Calculated properties

| Formula | Space group | Method | Electronic density of states near the Fermi level (within about 0.2 eV) [states/eV per atom] | Spin polarization ratio near the Fermi energy [%] | Maximum local spin moment [μ_B] |
|---|---|---|---|---|---|
| orthorhombic ordered FeS₀.₂₅Te₀.₇₅ | Amm2 | PW91 | 0.734 | -2.68 | 1.804 |